Computed values

Compound & Space group & Method & Net moment [μB/atom] \\
\hline
UMg2Ag3Se6 & C2/m, No. 12 & DFT-r2SCAN & 0.00 \\
Lu$_{3}$Al$_{2}$ & No. 136 & DFT-r2SCAN & 0.00 \\
Rh$_{2}$FeGa & No. 123 & DFT-r2SCAN & 1.12 \\
VMn$_{2}$As & No. 225 & DFT-r2SCAN & 1.06 \\